Computed values

We ran HSE06 on Sr2MnSnO6 (Fm-3m) and found that its magnitude of the largest Mn magnetic moment within atomic spheres is 2.60 μB. We ran r²SCAN on Zr3Ba8Sb4O24 (I4/mmm) and found that its band-gap shift per unit pressure is 59.5 meV/GPa, its calculated V(dE_g/dV) is -8.23 eV and its bulk modulus B is 138 GPa. When Cr11NiS16 (C2/m) is calculated with r²SCAN, the shortest Cr–S distance is 2.36 angstrom and the shortest Ni–S distance is 2.38 angstrom. We ran r²SCAN on MgCu2O4 (Pbcm) and found that its electron effective mass along the c axis is 0.42 m_0, its me* along b is 1.8 m_0 and its conduction-band effective mass along a is 14 m_0.